Simulation summary

[r2SCAN meta-GGA] tetragonal In5AgS4Se4 in P-42m, P on the Se site (PSe), substituted fraction x = 1/8 (remark: doubtful: the k-mesh, or the interpolation on it, may be too coarse): net spin moment of the cell = 0.314 μB, largest spin moment on one atom = 0.088 μB
[SOGGA] trigonal BiCoTlCl6 in P312, Br on the Cl site (BrCl), substituted fraction x = 1/18 (remark: doubtful): calculated widest gap near the Fermi level = 0.732 eV
[HSE06 hybrid DFT] monoclinic Ga3InN3As (010) surface in Cm, 3.5 Å slab: electron affinity = 3.04 eV
[DFT (PBEsol)] tetragonal Pd2Pt2Co (110) surface in I4/mmm, 3.8 Å slab: density of states within about 0.2 eV of the Fermi level = 1.505 states/eV per atom, spin polarisation near the Fermi level = -29.37 %, largest spin moment on one atom = 2.134 μB